{"formula": "amorphous-phase Al2SiO5", "case": "one Ne atom, at one cell's bottleneck, in a ring of 3 Al, 3 Si and 6 O atoms, centred 1.65 Å from the nearest atom of the undisturbed glass, closest contact Ne to O 2.29 Å, at the transition state", "xc": "r2SCAN+rVV10", "remark": "a learned potential made the glass; bonds of the glass change", "atoms-in-molecules (AIM) charge on neon [e]": -0.04, "maximum displacement d_max of any glass atom [Å]": 0.82, "glass strain energy [eV]": 0.41, "residual strain energy after gas removal [eV]": 0.17}
{"formula": "TiN", "sg": "Fm-3m", "case": "ordered alloy with C on 1 of 8 N sites, neutral Ti8N7C cell of symmetry Fm-3m, in tension along [100], other stresses relaxed", "xc": "RPBE", "remark": "not checked against measurements; earlier instabilities weren't tested; the pure host has one before its peak", "theoretical tensile strength, taken at the first true-stress peak [GPa]": 26.2, "nominal tensile strain at the stress maximum [%]": 15}
{"formula": "scission of surface-bound Zn(C2H5)2 into surface-bound Zn(C2H5) and C2H5 on Mo(110) predosed with I to 5.3 atoms/nm²", "case": "surface cell area 1.12 nm²", "xc": "RPBE//rev-vdW-DF2", "apparent activation energy relative to the gas-phase reactant [eV]": 0.99, "transition-state destabilisation relative to the clean surface, both energies referenced to the gas (positive = less stable) [eV]": 1.52}
{"formula": "a single Pb adatom on Rh(100)", "xc": "RPBE", "remark": "the same calculation in r2SCAN+rVV10 missed its lab check on metal adatoms", "E_b of the adatom relative to the free atom (negative = bound) [eV]": -4.162}
{"formula": "a single Ta adatom on Cu(100) under 1.5% of biaxial compression", "xc": "r2SCAN+rVV10", "remark": "functionals disagree on its spin", "closest Cu separation at the diffusion saddle point (lowest-barrier hop) [Å]": 2.34, "perpendicular height at the transition state for the most favourable hop, referenced to the clean surface's highest atom [Å]": 1.72, "atoms-in-molecules (AIM) charge at the saddle point of the minimum-barrier hop [e]": 0.62, "unsigned Hirshfeld spin moment of the adatom in the transition state for the easiest hop [Bohr magnetons]": 1.84}
{"formula": "interstitial O in amorphous In-Ga-Zn oxide (In:Ga:Zn = 2:3:1)", "case": "at a site where it rests at charge 0 as a peroxide ion, with O bonded to Ga at 1.97 Å, In at 2.33 Å, In at 2.57 Å, and O bonded to In at 2.28 Å, In at 2.43 Å", "xc": "HISS", "remark": "a learned potential made the glass; not checked against measurements, and a related check on crystals missed; one site in one model", "E_c − ε(0/2-) [eV]": 1.64, "ε(0/2-) − E_v [eV]": 2.14}
{"formula": "TiC", "sg": "Fm-3m", "case": "I trapped at a vacancy of C, I next to 6 Ti and 12 C", "xc": "PBEsol on rescaled r2SCAN geometries", "remark": "not checked against measurements; the small cell strains the interstitial, raising its energy; the small cell strains the trapped impurity, raising its energy", "binding energy of interstitial iodine to the vacancy excluding ZPE (positive for attraction) [eV]": 3.59, "E_b(I–vacancy) for interstitial I (positive = bound, incl. r²SCAN ZPE) [eV]": 3.59}
{"formula": "a-InZnO (In:Zn = 5:1)", "case": "O atom (bonded to 4 In; 2.63 Å from the defect) at an O vacancy holding two H (charge 0; as two H on metals; the missing O was bonded to 3 In; nearest metals In at 1.8 Å, In at 2.2 Å, In at 2.3 Å, In at 3.1 Å and In at 3.3 Å)", "xc": "r²SCAN", "remark": "not checked against measurements; a learned potential made the glass; includes a lasting rearrangement of the glass; with the core hole its sign may differ", "initial-state ΔBE(O 1s) vs. the O mean in the defect-free film [eV]": -0.27, "O 1s binding energy shift without final-state effects, relative to the same atom in the absence of the defect [eV]": -0.27}
{"formula": "corundum (aluminum(III) oxide)", "case": "interstitial Ni, charge +2, spin 1, about S6 symmetry, nucleus: Ni with 6 O at 1.97 Å and 2 Al at 2.24 Å, part of the defect and with the most spin", "xc": "HSE", "remark": "transition-metal guests' couplings missed their lab check; the orbital term is left out, and may be large", "b(⁶¹Ni) (A∥ = a_iso + 2b) [MHz]": 5.33}
{"formula": "aluminium nitride", "case": "vanadium at the Al position, total magnetic moment 0 μB for q = +2 and 1 μB for q = +1", "xc": "r²SCAN", "remark": "such values missed their lab check", "luminescence band width at 0 K for capture of an electron by the defect with charge +2 [eV]": 0.61}
{"formula": "(101)-oriented alpha-cristobalite SiO2 with 4.9 Q3 Si-OH surface sites per nm²", "case": "band of the skeletal bend at C bonded to three C and Ru (2 modes per cell) at the reacting site before the step O-Ru(EtCp)* + N2H4 → O-Ru(NHNH2)* + EtCpH (earlier: Ru(EtCp)(dmpd) binds at O-H and loses dmpd as Hdmpd; dmpd = 2,4-dimethylpentadienyl), cell area 1.6 nm²", "xc": "rev-vdW-DF2", "remark": "such values missed their lab check in r2SCAN+rVV10", "ω_harm (intensity-weighted mean) [cm⁻¹]": 582}
{"formula": "Mg impurity at the coincidence-matched Ir(111)/Ta(110) (bcc) heterointerface", "case": "interfacial solute density of one atom per 0.77 nm², 6:5 surface cells in coincidence at 19.5°, tantalum layer strained by 0.8% and -1.3%", "xc": "r²SCAN", "remark": "this method missed its lab check; an idealized interface, with no sites tried inside the Ta; the conductor would break within itself first", "change in ideal work of separation per segregant atom, Rice-Wang thermodynamic model, segregant on the Ir fracture surface (negative if embrittling) [eV]": -0.69, "W_sep(segregated) − W_sep(clean), solute on the Ir free surface [J m⁻²]": -0.14}
{"formula": "GaF3 bulk", "sg": "R-3c", "case": "etch reaction GaF3(s) + 3 H2O(g) → Ga(OH)3(g) + 3 HF(g)", "xc": "r2SCAN+rVV10", "overall ΔE per removed atom [eV]": 3.61}
{"formula": "tungstia", "sg": "P21/c", "case": "interstitial Fe", "xc": "r²SCAN", "remark": "a lower state may be missing", "m_loc(Fe), q = +3, PAW-sphere projection [Bohr magnetons]": 4.09, "m_loc(Fe), q = +2, PAW-sphere projection [Bohr magnetons]": 3.73}
{"formula": "amorphous ZrB2 with one added Bi atom", "case": "geometry-optimized from the largest cavities, site average", "xc": "PBEsol on r2SCAN geometries", "remark": "not checked against measurements; a learned potential made the glass", "E_sol (ref. bulk Bi) [eV]": 2.80}
{"formula": "a-InGaZnO (In:Ga:Zn = 4:1:1)", "case": "O atom (neighbours In at 2.09 Å (which has 4 O), In at 2.17 Å (6 O), In at 2.19 Å (5 O), In at 2.27 Å (6 O)), defect-free, melt-quenched sample 7, broadened by 1 eV, energy scale aligned to the experimental peak of ZnO", "xc": "r2SCAN with half a core hole", "remark": "such values missed their lab check; a learned potential made the glass", "leading-edge position of the O K-edge XAS at σ_abs = 0.25 Mb [eV]": 531.50, "normalized first moment of the O K-edge XAS spectrum over 528–548 eV [eV]": 538.28, "energy of the 1st of 3 peaks in the oxygen K-edge X-ray absorption spectrum [eV]": 534.0, "energy of the 2nd of 3 maxima in the oxygen K-edge X-ray absorption spectrum [eV]": 536.4, "energy of the 3rd of 3 absorption maxima at the oxygen K edge [eV]": 539.6}
{"formula": "Ta2AlC", "sg": "P63/mmc", "case": "Be(i) migration", "xc": "optB86b-vdW on r2SCAN geometries", "remark": "not checked against measurements", "in-plane migration barrier, (001) plane [eV]": 1.08, "upper bound on the 3D migration barrier [eV]": 4.85, "solution energy at the highest saddle point, relative to bulk Be [eV]": 1.91}
{"formula": "an N dangling bond (backed by two Si and one Ga) with added H near the interface of Si3N4 on the polar faces of Al0.25Ga0.75N", "case": "1.4 Å into the amorphous Si3N4 from interface 1, the metal face, (0001), of Al0.25Ga0.75N against Si3N4", "xc": "HISS", "remark": "one site in one model; a lower structure may be missing; not checked against measurements", "H binding energy E_b (free-atom reference, positive if bound, E_F at Al0.25Ga0.75N midgap) [eV]": 3.75, "H binding energy relative to the gas-phase atom (positive when bound, electron chemical potential at the Al0.25Ga0.75N CBM) [eV]": 1.45}
{"formula": "bare (110) surface of RuAl", "case": "ordered monolayer of the phosphonic acid C12H11O3P (R-PO(OH)2 → RPO3H* + ½ H2, R = biphenyl-4-yl)", "xc": "r2SCAN+rVV10 on rev-vdW-DF2 geometries", "remark": "this kind of calculation missed its lab check; r2SCAN+rVV10's magnetism here may be an artefact", "preferred areal density based on per-molecule energy (3.19 versus 3.99) [molecules/nm²]": 3.19}
{"formula": "gas-phase dissociation CuCp(N2) → Cu(N2) + Cp", "xc": "CCSD(T)//ωB97X-D3(BJ)", "remark": "not checked against measurements; some of this molecule's thresholds have a large triples correction; a ligand is only loosely held, with no true bond", "energy required to break the bond at T = 0 K [eV]": 3.86}
{"formula": "O segregated at the Σ5 (210)[001] symmetric tilt grain boundary in fcc Al", "case": "area per solute atom of 0.89 nm²", "xc": "RPBE", "remark": "only its sign in r2SCAN was checked against measurements", "Rice-Wang change in work of separation per solute atom, solute left in its as-cleaved position (negative if embrittling) [eV]": -0.40}
{"formula": "the gas-phase protolysis Al(CH3)ClF + HF → AlClF2 + CH4", "xc": "PBE0-D3(BJ)//ωB97X-D3(BJ)", "Δ_rH(298 K) [kJ/mol]": -154.4}
{"formula": "InAlP2", "sg": "P-4m2", "case": "W at the Al position", "xc": "HSE", "lowest stable charge state q [e]": -1}
{"formula": "a-InGaZnO (In:Ga:Zn = 5:1:6)", "case": "In atom (bonded to 6 O; to 5 O without the defect; 3.57 Å from the defect) at an O vacancy with one H 2.7 Å away (charge -1; as H on metal; the missing O was bonded to 1 In, 1 Ga and 1 Zn; the metals nearest to the vacant site are Ga at 1.6 Å, Zn at 1.7 Å, In at 2.3 Å, Zn at 3.2 Å and Zn at 3.7 Å)", "xc": "r²SCAN", "remark": "not checked against measurements; a learned potential made the glass; it may ionize in a larger cell; metals trap two of the electrons, and in HSE06 such forms are almost never as stable as charge +1; without the cell's charged background, about 0.2 eV higher per unit of positive charge; with the core hole its sign may differ", "initial-state ΔBE(In 1s) vs. the In mean in the defect-free film [eV]": 0.18, "In 1s binding energy shift without final-state effects, relative to the same atom in the absence of the defect [eV]": -0.08}
{"formula": "O_3≡Si• defect near the SiO2/Si(001) interface (model 3)", "case": "3.6 Å into the amorphous SiO2 from interface 2, total charge 0, reaction: Si• + HCl → Si-Cl + H", "xc": "LC-ωPBE", "remark": "one path at one site in one model; not checked against measurements", "ΔE(∞), reactants and products each at infinite separation [eV]": -0.38}
{"formula": "F_O in low-density a-InGaZnO4 (4.75 g/cm³)", "case": "at an O site with original bond lengths of 1.86 and 1.89 Å (Ga–O) and 2.23 Å (In–O)", "xc": "HSE06 (relaxed in HSE06)", "remark": "a learned potential made the glass; not checked against measurements; one site in one model", "Fermi level, counted upwards from the conduction band minimum, at which the ion takes two electrons and parts into a neutral O vacancy and a distant ion (charge +1) [eV]": 0.38}
{"formula": "cadmium(II) telluride", "case": "interstitial Mo", "xc": "HSE", "remark": "a lower state may be missing; spin-orbit coupling matters here, and is left out; less sure for a partly filled d or f shell; this method missed its lab check", "ε(2+/+) − E_v [eV]": 0.59, "E_c − ε(2+/+) [eV]": 0.98}
{"formula": "a free-standing (100) film of 6 cation layers cut from polar orthorhombic (Pca21) ZrO2", "case": "polar axis c, 1×2 cell, bare, doped with 2 In for Zr and 1 O vacancy per 51 Å² cell, dopants in the outermost cation layer", "xc": "one-shot HSE06 on r2SCAN+rVV10 orbitals and geometries", "remark": "not checked against measurements; the doped film is only metastable; the k-mesh can miss a band edge", "ionisation energy at the face closer to the dopants [eV]": 8.33, "ionization potential on the side away from the dopants [eV]": 8.34, "electron affinity χ on the dopant side [eV]": 4.09, "E_vac − E_CBM at the far surface [eV]": 4.10, "calculated band-gap energy (counting any surface states) [eV]": 4.24}
{"formula": "the reaction Al(C2H5)3* → Al(C2H5)2* + C2H5* on Al/Ni-terminated NiAl(110) precovered with 3.0 (EtCp) per nm²", "case": "1.64 nm² cell", "xc": "harmonic transition-state theory on optB88-vdW//rev-vdW-DF2", "remark": "the same calculation in rev-vdW-DF2 missed its lab check on clean surfaces' barriers; may be too fast, as any rise to the separated fragments isn't counted", "log10(reaction probability per collision from the gas) at 300 °C, site blocking by the layer ignored": -8.6}
{"formula": "reaction SiH2I2* → SiHI2* + H* on Si-terminated PtSi(011) (axes b < a < c) precovered with 3.8 CH3 per nm²", "case": "surface cell area 1.58 nm²", "xc": "harmonic transition-state theory on RPBE//rev-vdW-DF2", "remark": "the reactant is unbound in this method, so this means little", "base-10 logarithm of the forward reaction rate constant in s⁻¹ at 200 °C": 12.2, "base-10 logarithm of the forward reaction rate constant in s⁻¹ at 300 °C": 12.2, "base-10 logarithm of the forward reaction rate constant in s⁻¹ at 400 °C": 12.2}
{"formula": "amorphous In-Ga oxide (In:Ga = 1:2)", "case": "O atom (neighbours Ga at 1.85 Å (which has 4 O), Ga at 1.98 Å (4 O), In at 2.13 Å (6 O); 3.9 Å from the defect) at an O vacancy holding one H (charge 0; as H on metal; the missing O was bonded to 4 Ga; nearest metals Ga at 1.7 Å, Ga at 2.0 Å, Ga at 2.1 Å, Ga at 2.1 Å and Ga at 3.3 Å)", "xc": "HSE06 on r2SCAN geometries", "remark": "a learned potential made the glass; this form is never the stable one in HSE06", "s-like net spin within the atom's PAW radius [electrons]": 0.008, "p-orbital spin population in the atom's PAW sphere [electrons]": 0.057}
{"formula": "hydroxylated monoclinic HfO2(-111), with 2.3 terminal OH and 2.3 bridging OH per nm²", "case": "reaction O-H* + SnI4 → O-SnI3* + HI (first ligand exchange), 1.31 nm² supercell", "xc": "transition-state theory on rev-vdW-DF2//r2SCAN+rVV10", "remark": "r2SCAN+rVV10 missed its lab check on barriers; the products lie above the transition state", "base-10 logarithm of the rate constant (in s⁻¹) for surmounting the barrier from an intermediate at 100 °C": 3.1, "base-10 logarithm of the rate constant (in s⁻¹) for surmounting the barrier from an intermediate at 200 °C": 5.4, "base-10 logarithm of the rate constant (in s⁻¹) for surmounting the barrier from an intermediate at 300 °C": 6.8, "base-10 logarithm of the rate constant (in s⁻¹) for surmounting the barrier from an intermediate at 400 °C": 7.9}